Computed values

reaction Co(EtCp)2* → Co(cyclo[C(CHCH3)CHCHCHCH])(EtCp)* + H* on Si-terminated CoSi2(111) precovered with 6.1 Co per nm², simulation cell of 1.49 nm² in the surface plane; RPBE//rev-vdW-DF2; activation barrier from the adsorbed reactant 0.53 eV; energy of the transition state relative to the gas-phase reactant 0.38 eV
V_O with added N near the a-Al$_{2}$O$_{3}$/a-InGa$_{3}$Zn$_{2}$O$_{8}$ interface, 1.1 Å deep in a-InGa$_{3}$Zn$_{2}$O$_{8}$, measured from interface 1; r²SCAN (remark: one site in one model; the glass itself may hold the carrier; the passivant doesn't stay bonded at the defect; includes a wider rearrangement of the stack; an unsure charge correction; its depth differs with its charge; the same calculation in HSE06 missed its lab check); transition level above valence band of amorphous InGa3Zn2O8 (+5/+4) 0.46 eV
slab of Pca2_1 Hf$_{0.5}$Zr$_{0.5}$O$_{2}$(111) in contact on both sides with the (111) surface of short-circuited platinum electrodes, 6 cation planes thick, ordered alloy, fcc Pt strained to fit the film, abrupt single-domain model, polarization counted from cubic fluorite, with Nb in place of all the outermost cations and 1/2 O added for each outermost cation at its top interface, polarized toward the top interface, planes counted from the interface that the polarization points away from; r2SCAN+rVV10 (remark: not checked against measurements; an electrode reconstructed; the film became distorted at an interface); mean cation Bader charge in cation plane 1 2.62 e; mean cation Bader charge in cation plane 2 2.67 e; mean cation Bader charge in cation plane 3 2.67 e; mean cation Bader charge in cation plane 4 2.68 e; mean cation Bader charge in cation plane 5 2.66 e; mean cation Bader charge in cation plane 6 2.70 e
Ca-doped wurtzite GaN with 18.8% cation substitution and compensating N vacancies on 6.25% of N sites, fully relaxed, single Ga$_{39}$Ca$_{9}$N$_{45}$ SQS, single domain; HSE06 (remark: the same calculation in r2SCAN+rVV10 missed its lab check); piezoelectric constant d33 6.4 pm/V; piezoelectric constant d31 -2.8 pm/V; piezoelectric constant d15 -5.0 pm/V; piezoelectric constant d33,f of a clamped film (along c) 4.51 pm/V
amorphous In-Ga-Zn oxide (In:Ga:Zn = 1:3:2), metal with the most spin at an O vacancy holding one H (charge 0; with one electron trapped on metals); LAK on r2SCAN geometries (remark: not checked against measurements; a learned potential made the glass; the isotropic part lacks core polarization; such forms are almost never the stable ones); isotropic ¹¹⁵In hyperfine coupling (mean over 4 sites where that is In) 4699 MHz; isotropic ¹¹⁵In hyperfine coupling (lowest of 4 sites where that is In) 2660 MHz; isotropic ¹¹⁵In hyperfine coupling (highest of 4 sites where that is In) 6766 MHz; scatter (1σ) of the isotropic ¹¹⁵In hyperfine coupling (over 4 sites where that is In) 1677 MHz
diamond-cubic Ge in Fd-3m, C on Ge's site next to interstitial O, at the measured lattice, charge 0, Cs symmetry, atom: the defect's C, with 4 Ge as neighbours; r²SCAN; on-site force constant (stiffest axis, with all other atoms held) 15.7 eV/Å²; on-site force constant (middle axis, with all other atoms held) 11.8 eV/Å²; on-site force constant (softest axis, with all other atoms held) 9.93 eV/Å²
dissociation HCHO* → CH$_{2}$* + O* on the Mo(110) surface precovered with 1.1 toluene molecules per nm², simulation cell of 1.75 nm² in the surface plane; RPBE//rev-vdW-DF2; activation barrier from the adsorbed reactant 0.41 eV; reverse activation barrier from the separately adsorbed products 1.86 eV
zinc-blende CdTe in F-43m, vacancy of Cd next to interstitial H, charge -1, C3v symmetry, local vibrational mode: the highest of 2, mainly a stretch of Te-H; r²SCAN; isotope shift of the harmonic wavenumber (D in place of the defect's H) -596.9 cm-1; harmonic H/D wavenumber ratio (D in place of the defect's H) 1.408